DFT results

LAK on r2SCAN geometries gives an O atom (bonded to 2 In, 1 Ga and 1 Zn; 3.40 Å from the defect) at an O vacancy (charge 0; the missing O was bonded to 2 In and 2 Zn; nearest metals Zn at 1.4 Å, Zn at 1.5 Å, In at 2.4 Å, In at 2.6 Å and Zn at 3.6 Å) in a-In–Ga–Zn–O with cation ratio In:Ga:Zn = 3:1:1 (remark: such values missed their lab check; a learned potential made the glass) a C_Q(¹⁷O) of 2.90 MHz.
LAK with a full core hole on r2SCAN geometries predicts that an O atom (neighbours Ga at 1.85 Å (which has 4 O), Ga at 1.96 Å (5 O), In at 2.13 Å (5 O)) in amorphous In-Ga oxide (In:Ga = 1:5) (defect-free, quenched sample 2, 1 eV broadening, energy scale calibrated to ZnO's measured peak) (remark: not checked against measurements; a learned potential made the glass) has an O K-edge XAS peak cross-section (1st of 3 peaks) of 1.37 Mb, an oxygen K-edge photoabsorption cross section at peak 2 of 3 of 0.66 Mb and an O K-edge XANES intensity at the top of peak 3 of 3 (as a cross section) of 0.70 Mb.